Task: estimate the r2SCAN-D4//ωB97M-V result for the gas-phase reaction Mo(NtBu)2(NMe2)2 + SiH4 → Mo(NtBu)2H(NMe2) + SiH3(NMe2) (remark: not checked against measurements; a lower saddle may have been missed).
Answer: single-step enthalpy barrier at 298 K from separated reactants 39.2 kJ mol⁻¹

Task: estimate the binary-encounter-Bethe (BEB) theory on Hartree-Fock orbitals with an ωB97M-V threshold result for gaseous B(SMe)3 (name: tris(methanethiolato)borane) (remark: not checked against measurements).
Answer: rate coefficient for ionization by electron impact (Maxwell–Boltzmann distribution, k_BT_e = 2 eV) 8.9e-16 m³/s, rate coefficient for ionization by electron impact (Maxwell–Boltzmann distribution, k_BT_e = 3 eV) 6.1e-15 m³/s, rate coefficient for ionization by electron impact (Maxwell–Boltzmann distribution, k_BT_e = 5 eV) 3.5e-14 m³/s and rate coefficient for ionization by electron impact (Maxwell–Boltzmann distribution, k_BT_e = 10 eV) 1.6e-13 m³/s

Task: estimate the DD-PBE0 on r2SCAN geometries result for amorphous GeO2 with one added Na atom (in charge state +1, mean value across supercells) (remark: not checked against measurements; a learned potential made the glass).
Answer: activation barrier for moving 10 Å from the ground-state site 0.47 eV

Q: What does LAK on r2SCAN geometries give for the screw-oriented perfect dislocation in InAs in #216 (Burgers vector b = 1/2⟨110⟩, ξ = ⟨110⟩, lowest-energy core configuration among those tried, dipole supercell, d_core–core = 21 Å) (remark: the same calculation in HSE06 missed its lab check)?
A: The highest occupied level relative to the bulk VBM (bulk band gap 0.26 eV) is 0.18 eV and the energy of the lowest empty state with respect to the top of the bulk valence band, at a bulk energy gap of 0.26 eV is 0.35 eV.

Task: estimate the DD-r2SCAN result for chromium replacing silicon in α-quartz SiO2 (M_tot = 1 μ_B at q = +1, M_tot = 2 μ_B at q = 0) (remark: such values missed their lab check).
Answer: Eem for electron capture at q = +1 (vertical, if radiative) 7.00 eV, vertical photoionization energy for electron emission from charge state 0 9.54 eV, vertical luminescence energy for valence-band hole capture, initial defect charge 0 1.04 eV and E_opt (vertical), hole photoionization to the valence band from charge +1 3.58 eV

Task: estimate the ωB97M-V//ωB97X-D3(BJ) result for the gas-phase dissociation YCl2(NEtMe)⁻ → YCl(NEtMe) + Cl⁻ (remark: not checked against measurements).
Answer: energy change on dissociation at 0 K 2.77 eV

Task: estimate the r2SCAN+rVV10 result for the reaction Al(C2H5)2* + F* → AlF(C2H5)2(g) at the added Al atom (originally bonded to 5 F) on α-AlF3(01-12) with one added AlF3 unit (1.92 nm² cell) (remark: not checked against measurements; a state may be metastable).
Answer: energy cost of releasing the etch product from the surface into the gas phase 3.11 eV

Q: What does PBE0-D3(BJ) give for the gas-phase reaction Sn(NMe2)3(OiPr) → Sn(NMe2)3 + OiPr?
A: The Sn-O bond length to the leaving ligand in the reactant is 1.970 Å, the sum of Wiberg-Mayer bond orders to the leaving ligand is 0.70, the relaxed force constant of the bond that breaks is 293 N/m, the Bader fragment charge of the leaving ligand before dissociation is -0.64 e and the electronic dissociation energy to unrelaxed fragments is 339 kJ mol⁻¹.

Task: estimate the r2SCAN+rVV10 result for one H2 molecule in organosilicate glass (SiCOH) with one methyl group to each Si (modelled as Si22C22O33H66) (at one cell's bottleneck, centred 1.32 Å from the nearest atom of the undisturbed glass, closest contact H to H 2.02 Å, at the transition state) (remark: the glass is a bond-switching model).
Answer: largest harmonic wavenumber of the guest species with the host immobilized 4410 cm-1, 2nd highest harmonic vibrational wavenumber of the guest in the rigid glass 470 cm-1, 3rd highest harmonic vibrational wavenumber of the guest in the rigid glass 360 cm-1, 4th highest guest harmonic frequency in the frozen-host approximation 310 cm-1 and 5th highest guest harmonic frequency in the frozen-host approximation 200 cm-1

Task: estimate the r2SCAN+rVV10 result for the reaction SiHCl3(g) → SiHCl2* + Cl* (dissociative adsorption; SiHCl2 goes to the Si atom and Cl to the Ga atom) at the two atoms of one dimer (bare Si and bare Ga) on H-terminated Si(001)-(2×1) except at the reaction site (in-plane supercell area 2.36 nm²) (remark: not checked against measurements).
Answer: precursor-state adsorption energy before reaction (negative = bound) -0.45 eV and E_rxn (product vs. separated reactants) -1.38 eV

Task: estimate the ωB97X-D3(BJ) result for the bimolecular gas-phase abstraction step CH3 + SiHCl3 → CH4 + SiCl3.
Answer: S(products) − S(reactants) at 298 K and 1 bar -3.5 J/(mol K) and zero-point energy correction to the reaction enthalpy 15.5 kJ mol⁻¹

Task: estimate the B2GP-PLYP-D3(BJ)//ωB97X-D3(BJ) result for the gas-phase dissociative electron attachment e⁻ + Mo(C4H6) → Mo⁻ + 1,3-C4H6 (ligand: butadiene) (remark: not checked against measurements; a ground state's spin is unsure).
Answer: 0 K thermochemical threshold energy 0.85 eV